The (107) surface plane of Ce2NiGa10 (space group I4/mmm, tetragonal) (Ga-terminated, with 2 Ga beneath) was studied in r2SCAN, where its surface energy per unit area equals 0.9 J m⁻².